Calculations on interstitial H near the interface of Si3N4 on the polar faces of GaN (1.8 Å into the amorphous Si3N4 from interface 2, the N face, (000-1), of GaN against Si3N4, bonded to 1 N at charge +1, bonded to 1 Si at charge -1) with HISS (remark: one site in one model; shallow levels aren't counted; its depth differs with its charge) yield a thermodynamically stable charge state for EF at the GaN valence band maximum of 1 e and a stable charge state for the Fermi level at the GaN conduction band minimum of -1 e.